Relaxed structures from a DFT study of these cases:
- an As vacancy with added F near the interface of Al2O3 on cation-terminated In0.5Ga0.5As(001)
- an As vacancy near the interface of Al2O3 on cation-terminated In0.5Ga0.5As(001)

They can include metastable forms and reference structures, such as a clean host or a free molecule. Learned potentials proposed many of the starting structures, and made any amorphous part.

A periodic cell (Al58As47FGa28H2In28O98), relaxed in HSE06:
262
Lattice="11.849 0 0 0 11.7451 0 0.4268 0.5867 31.418" pbc="T T T"
In 6.511 5.658 0.036
In 0.508 0.116 0.086
Ga 9.09 3.151 0.08
O 7.879 10.605 0.133
Ga 2.676 3.318 0.252
In 11.425 6.657 0.285
In 6.156 0.081 0.469
Ga 2.938 9.19 0.858
Ga 8.978 9.295 0.856
As 4.4 4.757 1.542
As 10.286 4.729 1.647
As 7.659 1.839 1.677
As 7.545 7.484 1.766
As 1.698 1.688 1.85
As 1.543 7.527 1.865
As 10.566 10.798 1.893
As 4.445 10.658 2.022
In 0.071 3.252 3.135
In 5.944 3.3 3.112
Ga 9.053 0.404 3.24
Ga 3.112 6.118 3.2
Ga 8.932 6.099 3.241
In 6.025 8.999 3.296
Ga 3.029 0.373 3.427
In 0.11 9.191 3.379
As 7.657 10.58 4.634
As 10.352 1.872 4.741
As 1.706 4.666 4.655
As 7.579 4.654 4.696
As 4.347 7.64 4.734
As 10.338 7.602 4.693
As 4.465 1.841 4.756
As 1.685 10.644 4.886
In 6.056 0.287 6.138
In 0.112 6.139 6.149
In 6.041 6.196 6.115
Ga 9.001 9.123 6.132
Ga 3.031 3.252 6.217
Ga 8.976 3.26 6.22
In 0.093 0.469 6.308
Ga 3.037 9.114 6.257
As 4.504 4.699 7.584
As 7.591 7.694 7.596
As 4.416 10.631 7.647
As 10.361 10.58 7.625
As 7.627 1.741 7.654
As 10.372 4.706 7.676
As 1.69 7.594 7.679
As 1.612 2.002 7.859
Ga 3.275 6.229 9.021
Ga 8.982 6.225 9.033
Ga 2.988 0.335 9.09
Ga 9.008 0.283 9.108
In 6.065 3.258 9.102
In 11.904 9.072 9.108
In 6.031 9.171 9.089
In 11.953 3.611 9.543
F 2.536 5.034 10.229
As 4.456 1.743 10.533
As 1.663 10.552 10.546
As 10.355 1.748 10.578
As 7.675 4.71 10.552
As 10.365 7.558 10.584
As 4.51 7.657 10.568
As 7.655 10.546 10.578
In 11.953 5.691 11.67
In 11.905 0.236 12.034
In 6.047 0.252 12.037
Ga 8.98 3.187 12.049
In 6.091 6.156 12.028
Ga 2.964 8.983 11.962
Ga 8.982 9.014 12.031
Ga 3.274 2.998 12.227
As 1.557 7.405 13.313
As 4.358 10.471 13.345
As 1.608 1.784 13.507
As 7.596 1.774 13.507
As 10.349 4.643 13.529
As 4.459 4.688 13.49
As 10.321 10.467 13.496
As 7.65 7.584 13.583
Ga 3.055 11.963 14.773
Ga 2.989 6.112 14.884
In 11.821 8.855 14.925
In 5.97 9.131 14.882
Ga 8.985 12.008 14.895
In 5.969 3.165 15.03
In 11.891 3.243 15.106
Ga 9.015 6.051 15.056
As 1.553 10.621 16.164
As 4.484 1.446 16.336
As 4.471 7.542 16.336
As 7.447 10.738 16.307
As 10.36 1.577 16.485
As 7.63 4.536 16.528
As 1.761 4.69 16.483
As 10.394 7.414 16.655
Ga 2.886 9.03 17.396
Ga 8.759 9.08 17.483
Ga 3.061 2.89 17.636
In 6.383 6.433 17.782
In 0.409 0.467 17.984
Ga 8.86 2.803 18.004
O 1.528 7.979 18.16
In 6.09 0.37 18.278
In 0.493 6.174 18.299
O 7.369 8.138 18.37
O 1.611 2.096 18.579
O 7.842 1.476 18.926
O 4.331 3.318 18.944
H 9.63 3.697 19.016
O 2.83 10.006 19.07
O 8.764 10.127 19.105
O 3.377 6.006 19.512
O 4.361 0.687 19.597
Al 1.374 8.97 19.587
Al 7.232 9.272 19.741
O 5.744 10.236 19.662
O 0.73 4.605 19.753
Al 4.581 4.822 19.791
O 6.067 5.82 19.776
O 11.533 9.33 19.845
O 11.653 11.756 19.912
Al 1.167 2.938 20.068
Al 10.205 10.618 20.117
Al 4.056 10.774 20.134
O 11.81 6.944 20.459
Al 4.398 2.234 20.578
Al 8.032 1.465 20.748
O 11.487 2.484 20.826
O 6.297 2.201 20.896
O 2.295 8.312 20.943
Al 3.116 6.799 20.994
O 9.593 0.47 21.102
O 2.618 2.921 21.084
Al 0.479 5.498 21.237
O 7.217 8.19 21.18
Al 6.218 6.696 21.346
Al 11.035 8.325 21.333
O 4.771 4.011 21.375
O 9.614 9.512 21.393
O 8.596 3.082 21.495
Al 11.45 0.818 21.602
O 3.209 10.616 21.784
Al 10.322 3.269 21.947
Al 6.738 3.676 21.906
O 7.373 11.929 21.926
O 2.14 5.648 21.983
O 4.574 6.917 21.975
O 4.334 1.185 22.171
O 10.984 4.897 22.227
O 6.957 5.427 22.345
O 1.269 0.917 22.379
Al 3.09 4.073 22.434
O 9.924 7.376 22.464
Al 8.521 8.536 22.482
O 0.367 9.03 22.521
Al 2.182 9.243 22.459
Al 6.012 1.083 22.616
Al 9.012 11.485 22.798
Al 2.894 12.102 22.814
O 10.898 11.421 22.992
O 11.032 2.326 23.267
O 6.558 2.685 23.353
Al 10.309 6.018 23.486
O 1.632 3.738 23.607
O 2.909 8.094 23.621
O 8.581 9.95 23.647
O 4.18 4.754 23.69
Al 1.052 2.054 23.781
Al 3.83 6.556 23.795
O 7.627 7.68 23.824
Al 11.833 10.212 23.801
O 8.883 1.144 23.953
Al 7.311 5.977 24.03
O 1.818 10.321 24.05
O 8.978 5.171 24.239
O 6.209 0.457 24.382
O 2.82 1.277 24.354
O 11.775 6.35 24.443
Al 7.377 1.765 24.587
Al 1.209 5.1 24.725
O 5.294 6.81 24.735
Al 10.332 1.694 24.922
Al 8.2 8.94 25.084
Al 2.424 8.969 25.082
O 12.112 1.456 25.235
Al 5.054 4.677 25.243
O 6.818 4.792 25.24
O 2.652 5.938 25.243
O 11.05 9.56 25.231
O 6.379 9.551 25.394
O 9.497 7.569 25.549
Al 8.554 4.15 25.724
Al 11.423 7.769 25.701
O 10.261 3.372 25.807
Al 3.718 1.476 25.879
Al 5.418 8.164 25.888
Al 6.113 11.234 25.87
O 7.867 2.521 26.04
O 4.633 3.05 25.967
O 1.267 8.315 26.203
O 3.748 8.76 26.204
O 9.775 0.513 26.297
O 1.055 4.312 26.312
O 4.612 11.832 26.544
O 8.618 9.71 26.675
Al 10.312 10.516 26.689
Al 0.766 1.059 26.837
O 4.541 5.378 26.906
Al 2.634 5.116 27.016
O 2.419 1.496 27.12
Al 11.447 3.675 27.104
O 11.153 6.582 27.061
Al 9.39 6.671 27.059
O 6.582 7.487 27.087
O 12.122 11.187 27.06
O 6.98 12.063 27.224
O 8.718 5.072 27.256
Al 8.483 1.312 27.387
Al 2.623 8.106 27.588
Al 4.861 3.685 27.735
O 11.581 2.076 27.88
O 1.936 6.467 27.978
Al 7.648 8.864 28.023
Al 5.603 6.354 28.132
O 3.113 3.823 28.208
O 10.843 9.472 28.206
O 4.181 7.581 28.407
O 6.077 9.723 28.44
Al 5.441 12.137 28.36
O 4.928 2.117 28.473
O 8.726 2.706 28.524
O 6.255 4.646 28.485
Al 12.128 6.224 28.455
O 8.878 7.492 28.466
Al 0.396 10.416 28.607
Al 7.992 4.258 28.727
O 11.775 4.51 28.694
O 1.989 9.538 28.68
Al 3.099 1.967 28.754
O 9.267 12.106 28.858
O 3.737 11.916 29.139
Al 10.65 1.374 29.254
Al 5.212 8.582 29.425
Al 10.005 8.502 29.453
O 8.462 9.543 29.495
O 11.465 7.214 29.687
O 11.808 11.758 29.732
O 6.186 7.128 29.759
Al 3.051 10.488 29.756
Al 8.09 11.193 29.789
O 6.531 12.051 29.847
O 1.738 2.135 29.92
Al 0.659 3.544 30.026
O 8.313 4.778 30.446
O 10.902 2.685 30.558
O 4.198 9.393 30.584
H 4.153 3.266 30.701
O 1.509 4.646 31.077
O 10.447 8.825 31.179
O 2.173 10.796 31.245
